formula, space group, system, method, result
Ca2CuO6Ru, No. 146, -, DFT-PBEsol, volume 11.2 Å³/atom
CuNi4Zr, No. 216, "neutral Cu-on-Zr antisite, 24-atom supercell, referenced to the pure elements", r2SCAN+SOC, defect formation energy 3.97 eV
Hf5Zn, No. 123, -, DFT-PBEsol, elastic stiffness coefficient c33 139.2 GPa; elastic stiffness coefficient c44 78.52 GPa; Poisson's ratio νH in the Hill approximation 0.302; longitudinal wave velocity of the polycrystalline aggregate 3.691 km s⁻¹; shear sound speed (polycrystalline) 1.964 km s⁻¹; elastic-constant Debye temperature TD 239.6 K
IrMg6Pd2(10-10) surface, No. 164, 7.9 Å thin film, SevenNet-l3i5 (machine-learned potential), surface energy 0.82 J/m^2
AgAu6Sn8(11-20) surface, No. 148, 8.1 Å thin film, DFT-HSE06, calculated band gap Eg 0.00 eV
Ge2Hf3Ni, No. 62, -, PET-OMat-S (machine-learned potential), heat of formation -0.65 eV atom⁻¹
AuK5O2Te, No. 123, "Mg at the Au position, 1 of 4 replaced", PBE0, calculated largest energy gap near the Fermi level 1.545 eV; calculated occupied-unoccupied gap 0.968 eV; net spin magnetization integrated over the cell 1 μ_B; maximum local spin moment 0.026 μ_B
AlBeLa3S7, No. 173, "Bi at the S position (site 1 of 3), 1 of 28 replaced", DFT-PBEsol, net spin magnetization integrated over the cell 1 μ_B; maximum local spin moment 0.172 μ_B
HfPdSi(001) surface, No. 62, 7.5 Å thin film, DFT-r2SCAN, work function Φ 3.87 eV
Au6Bi2In3Sb, No. 8, -, DFT-PBEsol, excess enthalpy over a mechanical mixture of R3m InAu2Sb and R3m InAu2Bi 0.676 meV atom⁻¹
PtRh3(100) surface, No. 139, 7.6 Å thin film, DFT-HSE06, calculated band gap Eg 0.00 eV
F2NbS2, No. 2, "neutral vacant F site (site 1 of 2), 30-atom supercell", PBEsol0, calculated occupied-unoccupied gap 2.203 eV; net spin magnetization integrated over the cell 1 μ_B; maximum local spin moment 0.596 μ_B